| Compound | Case | Theory | Remark | Result |
|---|---|---|---|---|
| amorphous SiO$_{2}$ with 4.1 OH/nm² | reaction RuCpEt(CO)2 → Ru(C5H5)Et(CO)* + CO (RuCpEt(CO)2 = dicarbonyl(cyclopentadienyl)(ethyl)ruthenium) at a full inhibitor layer of (dimethylamino)trimethylsilane (bound by SiMe3(NMe2) + H* → SiC3H9* + C2H7N; 2.8 per nm²), 10 Pa gas pressure, 1.45 nm² cell | transition-state theory on rev-vdW-DF2//r2SCAN+rVV10 | not checked against measurements; from a constrained structure, not a true saddle; one patch of a glass that a learned potential made; the slab has a lower form; with estimated vibrations | log k (base 10, k in s⁻¹) for the surface reaction from the adsorbed state at 250 °C -33.0 |
| Al(CH$_{3}$)ClF on Al-terminated Al$_{3}$Ti(110) | - | optB88-vdW//rev-vdW-DF2 | the same calculation in rev-vdW-DF2 missed its lab check | chemisorption or physisorption energy (negative if bound) -1.81 eV; ΔE$_{f}$ (vs. Al(s), CH$_{4}$(g), HCl(g), HF(g), H$_{2}$(g)) -3.87 eV |
| complexation of aqueous Zr(C$_{2}$H$_{3}$O$_{2}$)(OH)$_{3}$(H$_{2}$O)$_{2}$ by C$_{2}$H$_{4}$O$_{2}$ to form Zr(C$_{2}$H$_{3}$O$_{2}$)$_{2}$(OH)$_{2}$(H$_{2}$O) plus 2 H$_{2}$O | ligand, in any protonation state: acetate | PBE0-D3(BJ)/SMD//B3LYP-D4 with 12 explicit outer waters | not checked against measurements, and ωB97M-V/SMD's mean absolute error on binding constants is 1.8 log units | logarithmic equilibrium constant log K at 25 °C 1.6 |
| tetragonal (P42/nmc) HfO2 with V on 6.25% of the cation sites and N on 3.12% of the anion sites | stress-free, one quasi-random Hf30V2O62N2 cell | DFT-HSE06 | the same calculation in r2SCAN+rVV10 missed its lab check; the tetragonal cell is distorted, and is tetragonal only on average; functionals disagree widely | ε$_{r}$^S (static, mean) 41.1; lowest eigenvalue of the clamped static dielectric tensor 20.1; second-largest principal static permittivity at constant strain 47.6; largest eigenvalue of the static dielectric tensor at fixed strain 55.8 |
| entrance-channel complex of the gas-phase Co(CH$_{2}$CHCH$_{2}$)(CO)$_{3}$ + BH$_{3}$ → CoH(CO)$_{3}$ + BH$_{2}$CH$_{2}$CHCH$_{2}$ exchange reaction | spin multiplicity 1 | ωB97X-D3(BJ) | - | distance between the Co and C atoms whose bond is broken in the reaction 2.04 Å; Mayer bond order of the reaction's scissile Co–C bond 1.85; distance between the B and H atoms whose bond is broken in the reaction 1.29 Å; Mayer bond order of the reaction's scissile B–H bond 0.57; cobalt–hydrogen distance for the bond that the reaction forms 1.65 Å; cobalt-hydrogen bond order from Mayer analysis for the bond that the reaction forms 0.37 |
| amorphous In-Zn oxide (In:Zn = 1:5) | Zn atom (bonded to 4 O; 2.87 Å from the defect) at interstitial H (charge +1; as a hydroxyl; nearest metals Zn at 2.3 Å, Zn at 2.4 Å, Zn at 2.4 Å, Zn at 2.5 Å and Zn at 2.9 Å) | HSE06 on r2SCAN geometries | such values missed their lab check; a learned potential made the glass; includes a lasting rearrangement of the glass | C_Q (e²qQ/h) of ⁶⁷Zn 12.7 MHz |
| dissociative (e,2e) ionization of gas-phase NbCl$_{5}$(PH$_{3}$) to PH$_{3}$⁺ and neutral NbCl$_{5}$ | - | PBE0-D3(BJ)//ωB97X-D3(BJ) | not checked against measurements | thermochemical onset at 0 K 10.35 eV |
| diamond cubic silicon | Zn interstitial, charge +1, spin 1/2, about Td symmetry, nucleus: Si with 4 Si at 2.36 to 2.42 Å and 1 Zn at 2.76 Å, 2.76 Å from the atom with the most spin, mean of 6 alike | PBEsol on HSE06 geometries | probably depends on the cell's size | spin density integrated over the atom's Voronoi cell 0.016 electrons |
| gas-phase dissociative electron attachment e⁻ + Mo(iPrCp)2H2 → Mo(iPrCp)2H + H⁻ | - | B2GP-PLYP-D3(BJ)//ωB97X-D3(BJ) | not checked against measurements | thermochemical onset at 0 K 2.39 eV |
| the 180° domain wall on (10-10) in wurtzite GaN | the zigzag inversion boundary IDB*, at +5% biaxial strain across the polar axis | DFT-r2SCAN | not checked against measurements | σ$_{DW}$ 238.3 mJ/m²; domain-wall migration barrier per unit area 392.9 mJ/m²; ΔP (across the wall) 234.5 μC cm⁻² |
| F substituting for one Rh atom at a depth of 0.2 Å in Al/Rh-terminated RhAl(110) | structural relaxation displaces fluorine from the site | BEEF-vdW on rescaled rev-vdW-DF2 geometries | the same calculation in rev-vdW-DF2 missed its lab check on pure metals | ΔE for host + HF(g) → host with F replacing one Rh + ½ H$_{2}$(g) + Rh(s) 0.51 eV; seg. energy (ref. like site at depth 4.3 Å, negative favors this site) -2.72 eV |
| monoclinic zirconium dioxide | F interstitial complexed with a Si atom occupying a Zr lattice site, charge -1, atom: F with 1 Si at 1.54 Å, part of the defect | HSE06 ΔSCF on r2SCAN geometries | such values missed their lab check, which had only other elements | F 1s core-level binding energy shift relative to substitutional F on the O site in charge state +1 -0.62 eV |
| aqueous conversion of [Ti(C6H8N3O2)(OH)3] (distorted octahedral, singlet, ligand bound by 1 amine N, 1 carboxyl O and 1 ring N, protonated at ring N) to [Ti(C6H8N3O2)(OH)3(H2O)] (octahedral, singlet, ligand bound by 1 amine N and 1 carboxyl O, protonated at ring N) | balanced by liquid water; ligand, in any protonation state: L-histidinate | PBE0-D3(BJ)/SMD//B3LYP-D4 with no outer waters | not checked against measurements | change in standard Gibbs free energy at 25 °C 21.8 kJ mol⁻¹ |
| amorphous Al2O3 on amorphous SiO2 | O atom (bonded to 1 Si at 1.61 Å and 1 Al at 1.72 Å with an angle of 122°; 4.0 Å from the defect's centre; 0.8 Å into the amorphous SiO2 from the interface) at interstitial H (charge -1; 0.3 Å into the amorphous SiO2 from the interface) in a stack | DFT-HSE06 | one small model of the interface; includes a wider rearrangement of the stack; atoms move off their sites | ground-state O partial charge from intrinsic atomic orbitals -0.94 e |
| reaction Ru(Me-amd)(CO)* → Ru(Me-amd)* + CO* on Al-terminated RuAl(100) | Me-amd: N,N'-dimethylacetamidinate | harmonic transition-state theory on RPBE//rev-vdW-DF2 | - | lg(k$_{fwd}$/s⁻¹) at 200 °C -7.8; lg(k$_{fwd}$/s⁻¹) at 300 °C -3.9; lg(k$_{fwd}$/s⁻¹) at 400 °C -1.1; log10 of the reverse rate constant in s⁻¹ at 300 °C, per site at unit coverages 11.7 |
| a 3-layer stack of H-MoTe2 in AbA BcB AbA stacking | sites lettered from the bottom, anions in capitals, doped by two symmetric gates, carriers at 300 K, atoms held fixed, steps are vacuum above minus below, each extrapolated to the plane midway between the outermost atoms | r2SCAN+rVV10 | this method missed its lab check | electrostatic potential step Δφ at a 2D electron density of 3×10¹³ cm⁻² 0.0 mV |